Simulation summary

Compound & Symmetry & Functional & Electron effective mass m* [m₀] \\
\hline
CsLiI2 & Immm & DFT (PBEsol) & 0.34 \\